Calculated properties

With PBEsol+DMFT, we obtain for VAg6In [P4/mmm, no. 123] (remark: not the ground state) a maximum dynamically screened moment of a d shell in the paramagnetic state of 3.539 μ_B and a max. d-shell μ_inst of 3.668 μ_B.

With PBEsol, we obtain for BaGa2B2Se7 [R32, no. 155] a lowest Γ-point phonon frequency excluding acoustic modes (imaginary reported as negative) of -115.5 cm-1.

Calculations on RuI3 [P63/mcm] with SCAN yield a calculated E_gap of 0.00 eV.

Calculations on V4Mn [I4/m, no. 87] with WC yield a calculated E_gap of 0.00 eV.